MnPd$_6$Ni (P4/mmm), Au$_\text{Pd}$ defect (next to 2 Mn, 2 Ni and 8 Pd), 1 of 24 replaced | r2SCAN meta-GGA | mean density of states in a window of roughly ±0.4 eV centred on E$_F$: 0.840 states/eV per atom | near-E$_F$ spin polarization: -37.00 % | total magnetization of the cell: 28.01 μB | largest single-site spin moment (m$_{max}$): 4.261 μB